Calculated properties

At the r2SCAN on r2SCAN+rVV10 geometries level, a free-standing rutile (P42/mnm) TiO₂(110) slab with 4 cation layers (2×1 cell, with 4 HF taken up on each face per 38 Å² cell) (remark: not checked against measurements; these methods wrongly put other TiO2 phases below rutile) shows an excess energy over bulk rutile (space group P42/mnm) and isolated HF at 0 K of -294.8 meV per cation.